Simulation summary

Within r²SCAN+rVV10, the added Cu atom (originally bonded to 3 Cu) carrying 1 Cl and 1 PMe3 on Cu(111) with an adatom (lateral cell area of 1.37 nm²) is found to have an atoms-in-molecules (AIM) Bader charge of Cu of 0.28 e, a total ligand charge by Bader partitioning of -0.34 e, a distance the Cu atom is displaced outwards of 0.10 Å, a minimum bond length of the Cu atom to the surface of 2.44 Å and a number of remaining Cu–surface bonds of 3.